{"compound": "H/Si(110)", "system": "reaction Ga(CH3)3(g) + H* → Ga(CH3)2* + CH4(g) (exchange with a surface group; the two bonds swap partners) at a surface Si atom, 1.25 nm² cell", "method": "transition-state theory on r2SCAN+rVV10", "remark": "not checked against measurements", "log10 of the rate constant of crossing the barrier in s⁻¹ (from the adsorbed state, 800 °C)": 6.1, "log10 of the rate constant of crossing the barrier in s⁻¹ (from the adsorbed state, 1000 °C)": 7.0}
{"compound": "amorphous SiO₂ with a surface OH concentration of 4.1 × 10¹⁴ cm⁻²", "system": "etch step (*O)SiF3 + HF(g) + HF(g) → *OH + HF(g) + SiF4(g) (HF breaking the last Si-O back bond, with a second HF as the proton's relay; once the site has reacted with 1 HF), at a site where one Si atom starts bonded to F at 1.56, F at 1.57, F at 1.57, O at 1.59 Å, 1.45 nm² cell", "method": "transition-state theory on r2SCAN+rVV10", "remark": "this method missed its lab check on barriers; one patch of a glass that a learned potential made; one site of one small amorphous model; the surface is metastable, as it has a lower form", "log10 of the rate constant of crossing the barrier in s⁻¹ (from the adsorbed state, 25 °C)": -8.3, "log10 of the rate constant of crossing the barrier in s⁻¹ (from the adsorbed state, 250 °C)": 0.4, "log10 of the rate constant of crossing the barrier in s⁻¹ (from the adsorbed state, 600 °C)": 5.0}
{"compound": "otherwise H-covered Si0.5Ge0.5(001)-2×1, strained to the lattice of Si (−2.0%)", "system": "reaction Si2H6(g) → SiH3* + SiH3* (dissociative adsorption) at the two atoms of one dimer (bare Ge and bare Ge), 2.36 nm² cell", "method": "transition-state theory on HSE06-D3(BJ)//r2SCAN+rVV10", "remark": "r2SCAN+rVV10 missed its lab check on barriers; one random arrangement of the alloy", "log10 of the rate constant of crossing the barrier in s⁻¹ (from the adsorbed state, 800 °C)": 9.8, "log10 of the rate constant of crossing the barrier in s⁻¹ (from the adsorbed state, 1000 °C)": 10.1}